* ScPt2Si (Pnma): r²SCAN with the coupling to phonons r2SCAN Sommerfeld coefficient 4.30 mJ/(mol K²)